At the RPA@r2SCAN level, 4H-Au (space group P63/mmc) (started as P63/mmc) shows an energy relative to the fcc structure of 14.28 meV/atom.